Calculated properties

rutile tin dioxide [P42/mnm, no. 136], zinc-antimony pair (Zn_Sn–Sb_Sn), charge 0, spin 1/2, about Cs symmetry, nucleus: Zn with 6 O at 2.05 to 2.27 Å, part of the defect, 2.27 Å from the atom with the most spin / PBEsol on HSE06 geometries / eQV_zz/h (⁶⁷Zn) 14.0 MHz / local spin population from Voronoi analysis -0.004 electrons